methylated amorphous SiO2 (a model of SiOCH), with 2.8 Si-CH3 and 1.4 OH per nm², pinacolborane adsorbed, 1.45 nm² cell / transition-state theory on HSE06-D3(BJ)//r2SCAN+rVV10 (remark: not checked against measurements; one patch of a glass that a learned potential made; the slab may have a lower form) / Arrhenius E_a for molecular desorption at 250 °C: 0.71 eV / log10 of the rate coefficient for molecular desorption in s⁻¹ at 150 °C: 8.9 / log10 of the rate coefficient for molecular desorption in s⁻¹ at 250 °C: 10.5 / log10 of the rate coefficient for molecular desorption in s⁻¹ at 350 °C: 11.6 / log10 of the rate coefficient for molecular desorption in s⁻¹ at 450 °C: 12.3
clean C54-TiSi2(001), MoCl5 adsorbed on a full inhibitor layer of butylphosphonic acid (bound by BuPO3H2 → PC4H10O3* + H*; 3.8 per nm²), surface cell area 1.57 nm² / transition-state theory on rev-vdW-DF2//r2SCAN+rVV10 (remark: not checked against measurements; each molecule is taken to wait as the bound ion; the adsorbed precursor is ionized, so this holds only at about one per cell; the slab has a lower form; with estimated vibrations) / Arrhenius E_a for molecular desorption at 400 °C: 1.52 eV / log10 of the rate coefficient for molecular desorption in s⁻¹ at 250 °C: 2.2 / log10 of the rate coefficient for molecular desorption in s⁻¹ at 400 °C: 5.5 / log10 of the rate coefficient for molecular desorption in s⁻¹ at 550 °C: 7.5
clean Pt(111) surface, MoO2Cl2 adsorbed on a full inhibitor layer of aniline (bound by aniline → aniline*; 1.8 per nm²), surface cell area 1.67 nm² / transition-state theory on optB88-vdW//r2SCAN+rVV10 (remark: not checked against measurements; with estimated vibrations) / Arrhenius E_a for molecular desorption at 400 °C: 1.20 eV / log10 of the rate coefficient for molecular desorption in s⁻¹ at 250 °C: 5.8 / log10 of the rate coefficient for molecular desorption in s⁻¹ at 400 °C: 8.4 / log10 of the rate coefficient for molecular desorption in s⁻¹ at 550 °C: 10.0
Si(100)-(2×1) with one Si–OH and one Si–H per dimer and all Si–OH sites along the same edge of the row, aniline adsorbed, surface cell area 1.18 nm² / transition-state theory on r2SCAN+rVV10 (remark: not checked against measurements) / Arrhenius E_a for molecular desorption at 250 °C: 0.66 eV / log10 of the attempt frequency for molecular desorption in s⁻¹ at 250 °C: 17.8 / log10 of the rate coefficient for molecular desorption in s⁻¹ at 150 °C: 9.9 / log10 of the rate coefficient for molecular desorption in s⁻¹ at 250 °C: 11.4 / log10 of the rate coefficient for molecular desorption in s⁻¹ at 350 °C: 12.4 / log10 of the rate coefficient for molecular desorption in s⁻¹ at 450 °C: 13.1
a-Si3N4 with an areal density of 4.3 per nm² for NH2 and 4.3 per nm² for NH, MoO2Br2 adsorbed on a full inhibitor layer of acetylacetone (enol) (bound by Hacac + NH2* → C5H7O2* + NH3; 3.4 per nm²), less one molecule per cell,, surface cell area 1.16 nm² / transition-state theory on r2SCAN+rVV10 (remark: not checked against measurements; one patch of a glass that a learned potential made; the slab has a lower form; with estimated vibrations) / Arrhenius E_a for molecular desorption at 400 °C: 0.98 eV / log10 of the attempt frequency for molecular desorption in s⁻¹ at 400 °C: 17.2 / log10 of the rate coefficient for molecular desorption in s⁻¹ at 250 °C: 7.8 / log10 of the rate coefficient for molecular desorption in s⁻¹ at 400 °C: 9.9 / log10 of the rate coefficient for molecular desorption in s⁻¹ at 550 °C: 11.2
hydroxylated ZrO2(-111) in the monoclinic phase, with 4.5 bridging OH/nm², H2O adsorbed on a full inhibitor layer of 3-hexyne (bound by hexyne + H* → C6H11*; 3.0 per nm²), surface cell area 1.33 nm² / transition-state theory on HSE06-D3(BJ)//r2SCAN+rVV10 (remark: r2SCAN+rVV10 missed its lab check on layers' densities and losses) / Arrhenius E_a for molecular desorption at 250 °C: 1.08 eV / log10 of the rate coefficient for molecular desorption in s⁻¹ at 150 °C: 3.9 / log10 of the rate coefficient for molecular desorption in s⁻¹ at 250 °C: 6.4 / log10 of the rate coefficient for molecular desorption in s⁻¹ at 350 °C: 8.1 / log10 of the rate coefficient for molecular desorption in s⁻¹ at 450 °C: 9.3
wurtzite CoO(0001) with 5.7 bridging OH per nm² (a model of cobalt's native oxide), MoCl5 adsorbed, 1.40 nm² cell / transition-state theory on rev-vdW-DF2//r2SCAN+rVV10 (remark: not checked against measurements; includes a rearrangement of the surface; this method nearly closes the oxide's gap) / Arrhenius E_a for molecular desorption at 250 °C: 3.95 eV / log10 of the rate coefficient for molecular desorption in s⁻¹ at 150 °C: -29.6 / log10 of the rate coefficient for molecular desorption in s⁻¹ at 250 °C: -20.5 / log10 of the rate coefficient for molecular desorption in s⁻¹ at 350 °C: -14.4 / log10 of the rate coefficient for molecular desorption in s⁻¹ at 450 °C: -10.1
clean Cu(111) surface, tricarbonyl(trimethylenemethane)ruthenium adsorbed on a full inhibitor layer of methanethiol (bound by MeSH → CH3S* + ½ H2; 6.1 per nm²), less one molecule per cell,, surface cell area 1.48 nm² / transition-state theory on rev-vdW-DF2//r2SCAN+rVV10 (remark: not checked against measurements; with estimated vibrations) / Arrhenius E_a for molecular desorption at 250 °C: 0.59 eV / log10 of the rate coefficient for molecular desorption in s⁻¹ at 150 °C: 10.4 / log10 of the rate coefficient for molecular desorption in s⁻¹ at 250 °C: 11.8 / log10 of the rate coefficient for molecular desorption in s⁻¹ at 350 °C: 12.7